1. H substituting for one Si atom at a depth of 1.5 Å in Si-terminated IrSi(011), b < a < c, H relaxed to the side of the vacancy, includes forming the vacancy: r2SCAN+rVV10 on rescaled rev-vdW-DF2 geometries (remark: the same calculation in rev-vdW-DF2 missed its lab check on pure metals; reference state: a whole plane shifted sideways, so it may depend on the slab's size) segregation energy ΔE_seg referenced to a like site 4.5 Å beneath the surface (negative values favour this site) -0.14 eV
2. Y3Al5O12 garnet, calcium incorporated on the yttrium sublattice (Ca(Y)): r2SCAN with HSE06 band edges + a polaron self-interaction correction (remark: this method missed its lab check on levels) 0–0 transition energy for electron capture starting from charge state 0 4.89 eV, reorganization energy for electron capture by the q = 0 defect 1.23 eV, average phonon energy ⟨ħω⟩ for electron trapping at a defect of charge 0 67 meV, lower limit of the Huang-Rhys parameter for electron capture at q = 0 18.4, classical energy barrier to non-radiative electron capture by the defect in charge state 0 2.71 eV, PL FWHM (300 K, electron capture, initial charge 0) 0.73 eV